Simulation summary

Crystal  Symmetry  Case  experiment  Theory  Remark  Result
α-silicon nitride  -  +3% (0001) biaxial strain, out-of-plane dimension fixed  Si3N4 (amorphous): electron mass 0.5 m_e (film, approximate value)  DFT-PBE  -  electron effective mass 0.38 m0
Li2TaNbO6  R3  under uniaxial strain of +2% in the [0001] direction  -  DFT-PBEsol  -  orientationally averaged effective hole mass (harmonic average) 1.832 m0; strain energy Es 2.587 meV atom⁻¹; uniaxial stress (tension positive) 4.202 GPa
VAsO5  P-1  +2% biaxial strain in the (001) plane  -  PBE+D3(BJ)  -  unit-cell parameter a 6.031 Å; b 6.468 Å; c-axis length 6.618 Å; ρ_calc 3.126 g/cm^3; average nearest-neighbor distance 1.679 Å; shortest V nearest-neighbour distance 1.562 Å
MgZn2O3  P3m1  -  -  LDA+U  -  average volume per atom 11.5 Å^3/atom
Cr6AgGe4  R-3m  -  -  DFT-PBE  -  unit-cell parameter a 5.178 Å; c-axis length 19.56 Å
BaPbZr2O6  P4/mmm  -  -  GLLB-SC  doubtful  orientationally averaged effective hole mass (harmonic average) 1.605 m0
BaGaGeH  P3m1  -  -  DFT-PBE  -  E_form -0.49 eV per atom
PtZn2  Fm-3m  -  -  DFT-PBE  -  average volume per atom 17.8 Å^3/atom
ordered Hf0.5Zr0.5  P-6m2  -  -  DFT-PBEsol  -  density of states within about 0.2 eV of the Fermi energy 0.905 states/eV per atom; mean magnitude of the group velocity on the Fermi surface 3.045 10⁵ m/s
PbMgFeH6  F-43m  -  -  GW (G₀W₀@PBE)  -  calculated minimum direct energy gap 1.264 eV
ordered MoS0.5Se1.5  -  2D slab, uniaxial ΔL/L0 = +2% along the in-plane direction orthogonal to a shortest lattice vector  -  PBE+rVV10L  doubtful  ionization energy 5.35 eV
LaY2LuO6  Cm  under biaxial strain of +1.5% in the (100) plane  -  DFT-PBE  -  calculated bandgap 3.61 eV